Computed values

Task: estimate the r2SCAN+rVV10//rev-vdW-DF2 result for SiH3CH3* splitting into CH3* and SiH3* on the (112) facet of tetragonal MoSi2, Si-terminated, with 16.9 F per nm² preadsorbed (lateral cell area: 1.24 nm²) (remark: the same calculation in rev-vdW-DF2 missed its lab check on clean surfaces' barriers; the surface itself rearranges; the layer rearranges into a higher form than its reference, and a lower one may exist; the layer has a lower arrangement that the search missed; may include a further rebuilding of the surface).
Answer: reverse activation barrier from the separately adsorbed products 2.79 eV

Task: estimate the r2SCAN+rVV10//rev-vdW-DF2 result for the reaction H2* → 2 H* on Rh(211) precovered with 2.8 CH2CHCH2 per nm² (1.07 nm² cell) (remark: the same calculation in rev-vdW-DF2 missed its lab check on clean surfaces' barriers; the barrier may be too high, as the path starts above the reactants' lowest state; the slab's lower magnetic state isn't used).
Answer: reverse activation barrier from the separately adsorbed products 0.87 eV, apparent activation energy relative to the gas-phase reactant -0.27 eV and change in apparent activation energy relative to the clean surface, both measured from the gas phase 0.49 eV

Q: What does r2SCAN+rVV10//rev-vdW-DF2 give for the reaction TaI2* → TaI* + I* on Al-terminated Al3Ta(110) precovered with 17.2 Al per nm² (1.4 nm² cell) (remark: the same calculation in rev-vdW-DF2 missed its lab check on clean surfaces' barriers; the surface itself rearranges; an adsorbed state may be short-lived; the products may have a lower form, or attract; the top lies below the separated reactants or products)?
A: The reverse activation barrier from the separately adsorbed products is -0.17 eV.

Task: estimate the RPBE//rev-vdW-DF2 result for Ru(acac)3(ads) → Ru(CH3C(O)CHC(CH2)O)(acac)2(ads) + H(ads) on Si-precovered Ru(0001) (15.7 Si/nm²) (1.59 nm² cell, acac: acetylacetonate) (remark: the search may have missed a lower arrangement of the layer).
Answer: reverse activation barrier from the separately adsorbed products 1.25 eV and apparent activation energy relative to the gas-phase reactant 1.55 eV

Task: estimate the r2SCAN+rVV10//rev-vdW-DF2 result for the reaction SiH3CH3* → CH3* + SiH3* on Ni/Si-terminated NiSi(111) precovered with 0.6 iPr-dad per nm² (1.54 nm² cell, iPr-dad: 1,4-diisopropyl-1,4-diazabutadiene) (remark: the same calculation in rev-vdW-DF2 missed its lab check on clean surfaces' barriers; a lower path, on which other bonds change too, may exist).
Answer: reverse activation barrier from the separately adsorbed products 3.14 eV and apparent activation energy relative to the gas-phase reactant 1.34 eV

Task: estimate the rev-vdW-DF2 result for the reaction Si2H6* → 2 SiH3* on Co/Si-terminated CoSi(100) precovered with 0.6 iPr-dad per nm² (1.56 nm² cell, iPr-dad: 1,4-diisopropyl-1,4-diazabutadiene) (remark: this method missed its lab check on clean surfaces' barriers).
Answer: reverse activation barrier from the separately adsorbed products 1.21 eV and apparent activation energy relative to the gas-phase reactant -1.67 eV

Task: estimate the RPBE//rev-vdW-DF2 result for the reaction H2O* → OH* + H* on Mo(110) precovered with 2.3 (EtCp) per nm² (1.75 nm² cell).
Answer: reverse activation barrier from the separately adsorbed products 1.64 eV

Q: What does rev-vdW-DF2 give for the reaction SiHCl3* → SiHCl2* + Cl* on Si-terminated CoSi2(111) precovered with 9.0 Cl per nm² (lateral cell area: 1.12 nm²) (remark: this method missed its lab check on clean surfaces' barriers; the surface itself rearranges; the layer rearranges into a higher form than its reference, and a lower one may exist; the barrier may be too high, as the path starts above the reactants' lowest state; the saddle has no imaginary mode on a rigid slab; may include a further rebuilding of the surface; the saddle is mainly another motion than the bond's breaking)?
A: The reverse activation barrier from the separately adsorbed products is 1.86 eV.

Q: What does RPBE//rev-vdW-DF2 give for the reaction HCHO* → HCO* + H* on Ir(111) precovered with 3.1 acac per nm² (1.61 nm² cell, acac: acetylacetonate) (remark: the layer rearranges into a lower form than its reference; the layer has a lower arrangement that the search missed; the layer rearranges into a higher form than its reference, and a lower one may exist; the search may have missed a lower arrangement of the layer; the saddle is mainly another motion than the bond's breaking)?
A: The reverse activation barrier from the separately adsorbed products is 0.29 eV.

Task: estimate the RPBE//rev-vdW-DF2 result for the reaction SiBr2* → SiBr* + Br* on Si-terminated NbSi2(10-12) precovered with 15.6 Si per nm² (1.53 nm² cell) (remark: the surface itself rearranges; the layer rearranges into a lower form than its reference; an adsorbed state may be short-lived; the layer has a lower arrangement that the search missed; the layer is metastable).
Answer: reverse activation barrier from the separately adsorbed products 0.90 eV

Q: What does RPBE//rev-vdW-DF2 give for the reaction Si3H8* → SiH3SiH2SiH2* + H* on Si-terminated C54-TiSi2(111) precovered with 5.9 I per nm² (1.36 nm² cell) (remark: the surface itself rearranges; an adsorbed state may be short-lived; the layer has a lower arrangement that the search missed; the layer rearranges into a higher form than its reference, and a lower one may exist)?
A: The reverse activation barrier from the separately adsorbed products is 0.55 eV.

Task: estimate the r2SCAN+rVV10//rev-vdW-DF2 result for SiHCl3(ads) → SiCl3(ads) + H(ads) over Si-precovered (14.4 per nm²) Ru/Si-terminated RuSi(110) of the CsCl type (lateral cell area: 0.97 nm²) (remark: the same calculation in rev-vdW-DF2 missed its lab check on clean surfaces' barriers; the surface itself rearranges).
Answer: reverse activation barrier from the separately adsorbed products 1.36 eV

Q: What does optB88-vdW//rev-vdW-DF2 give for the reaction MoCl* → Mo* + Cl* on Si-terminated Mo3Si(110) precovered with 5.9 O per nm² (lateral cell area: 1.35 nm²) (remark: the same calculation in rev-vdW-DF2 missed its lab check on clean surfaces' barriers; the layer rearranges into a higher form than its reference, and a lower one may exist; the barrier may be too high, as the path starts above the reactants' lowest state)?
A: The reverse activation barrier from the separately adsorbed products is 0.45 eV.

Q: What does optB88-vdW//rev-vdW-DF2 give for Cl loss from WO2Cl2* to give WO2Cl* and Cl* on the Si-terminated (112) facet of tetragonal-phase WSi2 already carrying 12.9 O adatoms per nm² (lateral cell area: 1.24 nm²) (remark: the same calculation in rev-vdW-DF2 missed its lab check on clean surfaces' barriers; the surface itself rearranges; the layer rearranges into a higher form than its reference, and a lower one may exist; may include a further rebuilding of the surface)?
A: The reverse activation barrier from the separately adsorbed products is 1.89 eV.

Task: estimate the RPBE//rev-vdW-DF2 result for the reaction SiH2I2* → SiH2I* + I* on Si-terminated NiSi2(111) precovered with 15.6 Ni per nm² (1.15 nm² cell).
Answer: reverse activation barrier from the separately adsorbed products 0.84 eV and apparent activation energy relative to the gas-phase reactant -1.23 eV

Task: estimate the rev-vdW-DF2 result for AlH(CH3)2_ad → AlH(CH3)_ad + CH3_ad on Cl-precovered Al3Ti(110) (Al-term., 10.0 Cl_ad/nm²) (lateral cell area: 1.4 nm²) (remark: this method missed its lab check on clean surfaces' barriers; the surface itself rearranges; the layer rearranges into a lower form than its reference; an adsorbed state may be short-lived; the layer has a lower arrangement that the search missed; may include a further rebuilding of the surface; only an estimate, as no saddle converged).
Answer: reverse activation barrier from the separately adsorbed products 0.11 eV

Q: What does RPBE//rev-vdW-DF2 give for the reaction SiH2I2* → SiHI2* + H* on Si-terminated TaSi2(10-12) precovered with 11.8 Si per nm² (1.53 nm² cell)?
A: The reverse activation barrier from the separately adsorbed products is 1.67 eV and the apparent activation energy relative to the gas-phase reactant is 0.68 eV.

Q: What does r2SCAN+rVV10//rev-vdW-DF2 give for SiH2I2(ads) → SiH2I(ads) + I(ads) on Si-terminated IrSi(011), axes b < a < c, at an Cl precoverage of 8.9 nm⁻² (lateral cell area: 1.57 nm²) (remark: the same calculation in rev-vdW-DF2 missed its lab check on clean surfaces' barriers; DFT didn't follow the whole path)?
A: The reverse activation barrier from the separately adsorbed products is 2.15 eV.

Task: estimate the rev-vdW-DF2 result for CH4* → CH3* + H* on a CoAl(110) slab (Al/Co-terminated) with a preadsorbed CH3 coverage of 7.7 nm⁻² (lateral cell area: 0.91 nm²) (remark: this method missed its lab check on clean surfaces' barriers; the program warned about an electronic state; the barrier may be too high, as the path starts above the reactants' lowest state).
Answer: reverse activation barrier from the separately adsorbed products 0.52 eV